[HSE06] Cs2BaCd2Te4 (space group C2/m), (010) surface, 4.7 Å film: calculated smallest direct gap = 2.693 eV